Calculated properties

Task: estimate the DFT (LDA) result for V2Ni10AsP (space group I4/mmm).
Answer: total magnetic moment per atom 0.1 μ_B/atom

Task: estimate the DFT-HSE06 result for the (100) surface plane of tetragonal AlAs₂In₂N (space group No. 119) (4.0 Å thick layer).
Answer: calculated energy gap 1.2 eV

Task: estimate the DFT (LDA) result for tetragonal AlAu₅Mg₄ (space group No. 123).
Answer: calculated energy gap 0.0 eV

Task: estimate the DFT-r2SCAN result for the (110) surface plane of tetragonal sodium gallate (space group No. 122) (5.5 Å thick layer).
Answer: ionisation energy 5.8 eV

Q: What does DFT-HSE06 give for a neutral vacant Al site (VAl) (site 6 of 7) in monoclinic ordered Ga₀.₁₂₅Al₀.₈₇₅P₀.₃₇₅As₀.₆₂₅ (space group No. 6) (32-atom supercell)?
A: The calculated max. energy gap near E_F is 1.433 eV and the calculated E_gap (HOMO-LUMO) is 0.000 eV.

Task: estimate the DFT-r2SCAN result for the (110) surface plane of tetragonal Ag₅Pt₃ (space group No. 123) (4.0 Å thick layer) (remark: doubtful).
Answer: density of states within about 0.2 eV of the Fermi energy 0.876 states/eV per atom

Task: estimate the SOGGA result for tetragonal Cu₂Pt₉Ta (space group No. 123).
Answer: density of states within about 0.4 eV of the Fermi energy 0.894 states/eV per atom

Q: What does DFT-r2SCAN give for Sb substituting for S (site 2 of 3) in BeY3CrS7 (space group P63) (1 in 14) (remark: not the ground state)?
A: The calculated max. energy gap near E_F is 0.324 eV and the calculated E_gap (HOMO-LUMO) is 0.314 eV.

Q: What does PET-OMat-S (machine-learned potential) give for CoPtNi2Al4 (space group P4mm) (remark: without LO-TO splitting)?
A: The ω_max(Γ) is 359 cm⁻¹.

Task: estimate the r2SCAN+D3(BJ) result for a sheet of rhombohedral As₃Se₄ (space group No. 166) (number of layers: 2).
Answer: electron work function 4.5 eV

Q: What does DFT-HSE06 give for a neutral Ca vacancy (site 1 of 2) in Ca8As5Se (space group I-4) (28-atom cell)?
A: The density of states within about 0.4 eV of the Fermi energy is 0.362 states/eV per atom.

Q: What does DFT-HSE06 give for the (11-20) surface plane of rhombohedral strontium hexafluorogermanate (space group No. 166) (10.7 Å thick layer)?
A: The electron affinity χ is 2.8 eV.

Task: estimate the r2SCAN+rVV10 result for the (100) surface plane of tetragonal Ag₂AlBO₄ (space group No. 82) (9.6 Å thick layer).
Answer: surface formation energy 1.8 J m⁻²

Q: What does HSE03 give for monoclinic Ag₂Au₆Zn₃ (space group No. 12)?
A: The density of states within about 0.4 eV of the Fermi energy is 0.228 states/eV per atom.

Task: estimate the vdW-DF-cx result for the (100) surface of Ba4As2O (space group I4mm) (5.1 Å film).
Answer: ionisation energy 1.5 eV

Task: estimate the PET-OMat-S (machine-learned potential) result for tetragonal ordered ZnS₀.₄Te₀.₆ (space group No. 119).
Answer: E_form -0.6 eV per atom